Calculated properties

γ-Ni31Si12, neutral Ni monovacancy (site 2 of 8), supercell of 43 atoms, under silicon-rich conditions / HSE06 hybrid DFT (remark: doubtful: it includes the strain energy of another functional's geometry) / formation energy: 0.6 eV
CuAuSn (space group F-43m), neutral Sn monovacancy, 24-atom cell, chemical potentials of the pure elements / DFT-LDA (remark: doubtful: it includes the strain energy of another functional's geometry) / formation energy: 2.4 eV